Calculated properties

formula  symmetry  theory  result
IrY4TeSe2  P2/m  r2SCAN+rVV10  ρλ along the worst axis 106 ×10⁻¹⁶ Ω m²
Cr5HfP3  P2_1/m  DFT (r2SCAN)  average volume of hafnium atoms by Bader partitioning 13.6 Å3; average volume of chromium atoms by Bader partitioning 10.7 Å3; average volume of phosphorus atoms by Bader partitioning 17.6 Å3